gaseous Co(NMe2), name: (dimethylamido)cobalt / G0W0@ωB97X-D3(BJ)//ωB97X-D3(BJ) (remark: not checked against measurements; a ground state's spin is unsure; spin-contaminated) / ionization energy of occupied level 7, counted from the highest, degenerate levels grouped: 9.6 eV / ionization energy of occupied level 8, counted from the highest, degenerate levels grouped: 9.8 eV / ionization energy of occupied level 9, counted from the highest, degenerate levels grouped: 10.6 eV / ionization energy of occupied level 10, counted from the highest, degenerate levels grouped: 10.9 eV / ionization energy of occupied level 11, counted from the highest, degenerate levels grouped: 11.1 eV / ionization energy of occupied level 12, counted from the highest, degenerate levels grouped: 11.7 eV
gaseous WOCl4(SMe2), name: tetrachloro(dimethyl sulfide)oxotungsten / G0W0@ωB97X-D3(BJ)//ωB97X-D3(BJ) (remark: not checked against measurements) / ionization energy of occupied level 7, counted from the highest, degenerate levels grouped: 12.8 eV / ionization energy of occupied level 8, counted from the highest, degenerate levels grouped: 13.1 eV / ionization energy of occupied level 9, counted from the highest, degenerate levels grouped: 13.7 eV / ionization energy of occupied level 10, counted from the highest, degenerate levels grouped: 13.9 eV / ionization energy of occupied level 11, counted from the highest, degenerate levels grouped: 14.5 eV / ionization energy of occupied level 12, counted from the highest, degenerate levels grouped: 14.5 eV
gaseous Ir(OH), name: hydroxoiridium / G0W0@ωB97X-D3(BJ)//ωB97X-D3(BJ) (remark: not checked against measurements) / ionization energy of occupied level 7, counted from the highest, degenerate levels grouped: 10.6 eV / ionization energy of occupied level 8, counted from the highest, degenerate levels grouped: 11.9 eV / ionization energy of occupied level 9, counted from the highest, degenerate levels grouped: 13.2 eV / ionization energy of occupied level 10, counted from the highest, degenerate levels grouped: 13.5 eV / ionization energy of occupied level 11, counted from the highest, degenerate levels grouped: 16.8 eV / ionization energy of occupied level 12, counted from the highest, degenerate levels grouped: 30.5 eV
gaseous GaMe(O2CH), name: (formato)(methyl)gallium / G0W0@ωB97X-D3(BJ)//ωB97X-D3(BJ) (remark: not checked against measurements) / ionization energy of occupied level 7, counted from the highest, degenerate levels grouped: 14.3 eV / ionization energy of occupied level 8, counted from the highest, degenerate levels grouped: 14.4 eV / ionization energy of occupied level 9, counted from the highest, degenerate levels grouped: 15.6 eV / ionization energy of occupied level 10, counted from the highest, degenerate levels grouped: 16.4 eV / ionization energy of occupied level 11, counted from the highest, degenerate levels grouped: 17.2 eV / ionization energy of occupied level 12, counted from the highest, degenerate levels grouped: 20.7 eV
gaseous GeMe(OMe)2, name: dimethoxo(methyl)germanium / G0W0@ωB97X-D3(BJ)//ωB97X-D3(BJ) (remark: not checked against measurements) / ionization energy of occupied level 7, counted from the highest, degenerate levels grouped: 11.9 eV / ionization energy of occupied level 8, counted from the highest, degenerate levels grouped: 12.6 eV / ionization energy of occupied level 9, counted from the highest, degenerate levels grouped: 13.1 eV / ionization energy of occupied level 10, counted from the highest, degenerate levels grouped: 14.3 eV / ionization energy of occupied level 11, counted from the highest, degenerate levels grouped: 14.5 eV / ionization energy of occupied level 12, counted from the highest, degenerate levels grouped: 15.0 eV
gaseous FeCp(CO)2, name: dicarbonyl(cyclopentadienyl)iron / G0W0@ωB97X-D3(BJ)//ωB97X-D3(BJ) (remark: not checked against measurements) / ionization energy of occupied level 7, counted from the highest, degenerate levels grouped: 9.5 eV / ionization energy of occupied level 8, counted from the highest, degenerate levels grouped: 9.6 eV / ionization energy of occupied level 9, counted from the highest, degenerate levels grouped: 10.0 eV / ionization energy of occupied level 10, counted from the highest, degenerate levels grouped: 13.2 eV / ionization energy of occupied level 11, counted from the highest, degenerate levels grouped: 13.5 eV / ionization energy of occupied level 12, counted from the highest, degenerate levels grouped: 13.9 eV
gaseous SiF(NMe2)2, name: bis(dimethylamido)fluorosilicon / G0W0@ωB97X-D3(BJ)//ωB97X-D3(BJ) (remark: not checked against measurements) / ionization energy of occupied level 7, counted from the highest, degenerate levels grouped: 13.6 eV / ionization energy of occupied level 8, counted from the highest, degenerate levels grouped: 14.0 eV / ionization energy of occupied level 9, counted from the highest, degenerate levels grouped: 14.6 eV / ionization energy of occupied level 10, counted from the highest, degenerate levels grouped: 15.0 eV / ionization energy of occupied level 11, counted from the highest, degenerate levels grouped: 15.2 eV / ionization energy of occupied level 12, counted from the highest, degenerate levels grouped: 15.5 eV
gaseous SiH3(OCH2CF3), name: (2,2,2-trifluoroethoxy)silane / G0W0@ωB97X-D3(BJ)//ωB97X-D3(BJ) / ionization energy of occupied level 7, counted from the highest, degenerate levels grouped: 16.5 eV / ionization energy of occupied level 8, counted from the highest, degenerate levels grouped: 16.9 eV / ionization energy of occupied level 9, counted from the highest, degenerate levels grouped: 17.2 eV / ionization energy of occupied level 10, counted from the highest, degenerate levels grouped: 18.6 eV / ionization energy of occupied level 11, counted from the highest, degenerate levels grouped: 19.9 eV
gaseous SiCl(OH)3, name: chlorotrihydroxysilane / G0W0@ωB97X-D3(BJ)//ωB97X-D3(BJ) (remark: not checked against measurements) / ionization energy of occupied level 7, counted from the highest, degenerate levels grouped: 20.3 eV / ionization energy of occupied level 8, counted from the highest, degenerate levels grouped: 25.5 eV / ionization energy of occupied level 9, counted from the highest, degenerate levels grouped: 31.9 eV / ionization energy of occupied level 10, counted from the highest, degenerate levels grouped: 32.7 eV
gaseous GeH3(SMe), name: (methanethiolato)germane / G0W0@ωB97X-D3(BJ)//ωB97X-D3(BJ) / ionization energy of occupied level 7, counted from the highest, degenerate levels grouped: 18.1 eV
gaseous GeHMe2, name: hydridodimethylgermanium / G0W0@ωB97X-D3(BJ)//ωB97X-D3(BJ) (remark: not checked against measurements) / ionization energy of occupied level 7, counted from the highest, degenerate levels grouped: 14.5 eV / ionization energy of occupied level 8, counted from the highest, degenerate levels grouped: 16.2 eV / ionization energy of occupied level 9, counted from the highest, degenerate levels grouped: 16.9 eV / ionization energy of occupied level 10, counted from the highest, degenerate levels grouped: 22.2 eV / ionization energy of occupied level 11, counted from the highest, degenerate levels grouped: 22.8 eV
gaseous Ge(vinyl)4, name: tetravinylgermane / G0W0@ωB97X-D3(BJ)//ωB97X-D3(BJ) / ionization energy of occupied level 7, counted from the highest, degenerate levels grouped: 15.0 eV / ionization energy of occupied level 8, counted from the highest, degenerate levels grouped: 15.6 eV / ionization energy of occupied level 9, counted from the highest, degenerate levels grouped: 16.8 eV / ionization energy of occupied level 10, counted from the highest, degenerate levels grouped: 18.7 eV / ionization energy of occupied level 11, counted from the highest, degenerate levels grouped: 19.7 eV
gaseous Mo(C2Me2)(CO)5, name: (2-butyne)pentacarbonylmolybdenum / G0W0@ωB97X-D3(BJ)//ωB97X-D3(BJ) (remark: not checked against measurements) / ionization energy of occupied level 7, counted from the highest, degenerate levels grouped: 15.0 eV / ionization energy of occupied level 8, counted from the highest, degenerate levels grouped: 15.0 eV / ionization energy of occupied level 9, counted from the highest, degenerate levels grouped: 15.3 eV / ionization energy of occupied level 10, counted from the highest, degenerate levels grouped: 15.4 eV / ionization energy of occupied level 11, counted from the highest, degenerate levels grouped: 15.7 eV / ionization energy of occupied level 12, counted from the highest, degenerate levels grouped: 15.9 eV
gaseous Au(CNMe), name: (methyl isocyanide)gold / G0W0@ωB97X-D3(BJ)//ωB97X-D3(BJ) (remark: not checked against measurements) / ionization energy of occupied level 7, counted from the highest, degenerate levels grouped: 15.2 eV / ionization energy of occupied level 8, counted from the highest, degenerate levels grouped: 15.6 eV / ionization energy of occupied level 9, counted from the highest, degenerate levels grouped: 17.3 eV / ionization energy of occupied level 10, counted from the highest, degenerate levels grouped: 19.4 eV / ionization energy of occupied level 11, counted from the highest, degenerate levels grouped: 25.9 eV / ionization energy of occupied level 12, counted from the highest, degenerate levels grouped: 30.9 eV
gaseous SiCl2(OiPr), name: dichloro(isopropoxo)silicon / G0W0@ωB97X-D3(BJ)//ωB97X-D3(BJ) (remark: not checked against measurements) / ionization energy of occupied level 7, counted from the highest, degenerate levels grouped: 12.8 eV / ionization energy of occupied level 8, counted from the highest, degenerate levels grouped: 13.1 eV / ionization energy of occupied level 9, counted from the highest, degenerate levels grouped: 13.4 eV / ionization energy of occupied level 10, counted from the highest, degenerate levels grouped: 13.7 eV / ionization energy of occupied level 11, counted from the highest, degenerate levels grouped: 14.0 eV / ionization energy of occupied level 12, counted from the highest, degenerate levels grouped: 14.3 eV
gaseous TaOCl, name: chlorooxotantalum / G0W0@ωB97X-D3(BJ)//ωB97X-D3(BJ) (remark: not checked against measurements; a ground state's spin is unsure; spin-contaminated; lacks the spin-orbit correction) / ionization energy of occupied level 7, counted from the highest, degenerate levels grouped: 25.1 eV / ionization energy of occupied level 8, counted from the highest, degenerate levels grouped: 27.9 eV
gaseous BMe2Br, name: bromodimethylborane / G0W0@ωB97X-D3(BJ)//ωB97X-D3(BJ) / ionization energy of occupied level 7, counted from the highest, degenerate levels grouped: 14.9 eV / ionization energy of occupied level 8, counted from the highest, degenerate levels grouped: 15.2 eV / ionization energy of occupied level 9, counted from the highest, degenerate levels grouped: 15.9 eV
gaseous IF4, name: iodine tetrafluoride / G0W0@ωB97X-D3(BJ)//ωB97X-D3(BJ) (remark: not checked against measurements) / ionization energy of occupied level 7, counted from the highest, degenerate levels grouped: 16.1 eV / ionization energy of occupied level 8, counted from the highest, degenerate levels grouped: 16.6 eV / ionization energy of occupied level 9, counted from the highest, degenerate levels grouped: 17.1 eV / ionization energy of occupied level 10, counted from the highest, degenerate levels grouped: 17.8 eV / ionization energy of occupied level 11, counted from the highest, degenerate levels grouped: 18.9 eV / ionization energy of occupied level 12, counted from the highest, degenerate levels grouped: 24.8 eV
gaseous PbCl, name: lead monochloride / G0W0@ωB97X-D3(BJ)//ωB97X-D3(BJ) (remark: not checked against measurements) / ionization energy of occupied level 7, counted from the highest, degenerate levels grouped: 23.7 eV
gaseous CH2ClCH2Cl, name: 1,2-dichloroethane / G0W0@ωB97X-D3(BJ)//ωB97X-D3(BJ) / ionization energy of occupied level 7, counted from the highest, degenerate levels grouped: 15.8 eV / ionization energy of occupied level 8, counted from the highest, degenerate levels grouped: 17.4 eV
gaseous In(MeCp)Me, name: methyl(methylcyclopentadienyl)indium / G0W0@ωB97X-D3(BJ)//ωB97X-D3(BJ) (remark: not checked against measurements) / ionization energy of occupied level 7, counted from the highest, degenerate levels grouped: 12.2 eV / ionization energy of occupied level 8, counted from the highest, degenerate levels grouped: 12.5 eV / ionization energy of occupied level 9, counted from the highest, degenerate levels grouped: 13.2 eV / ionization energy of occupied level 10, counted from the highest, degenerate levels grouped: 13.6 eV / ionization energy of occupied level 11, counted from the highest, degenerate levels grouped: 13.9 eV / ionization energy of occupied level 12, counted from the highest, degenerate levels grouped: 14.4 eV
gaseous NbBr4, name: niobium tetrabromide / G0W0@ωB97X-D3(BJ)//ωB97X-D3(BJ) (remark: not checked against measurements) / ionization energy of occupied level 7, counted from the highest, degenerate levels grouped: 12.8 eV / ionization energy of occupied level 8, counted from the highest, degenerate levels grouped: 13.0 eV / ionization energy of occupied level 9, counted from the highest, degenerate levels grouped: 24.2 eV
gaseous In(OiPr)2, name: diisopropoxoindium / G0W0@ωB97X-D3(BJ)//ωB97X-D3(BJ) (remark: not checked against measurements) / ionization energy of occupied level 7, counted from the highest, degenerate levels grouped: 11.1 eV / ionization energy of occupied level 8, counted from the highest, degenerate levels grouped: 12.7 eV / ionization energy of occupied level 9, counted from the highest, degenerate levels grouped: 12.7 eV / ionization energy of occupied level 10, counted from the highest, degenerate levels grouped: 13.0 eV / ionization energy of occupied level 11, counted from the highest, degenerate levels grouped: 13.9 eV / ionization energy of occupied level 12, counted from the highest, degenerate levels grouped: 13.9 eV
gaseous HfHCl3, name: trichlorohydridohafnium / G0W0@ωB97X-D3(BJ)//ωB97X-D3(BJ) (remark: not checked against measurements) / ionization energy of occupied level 7, counted from the highest, degenerate levels grouped: 25.1 eV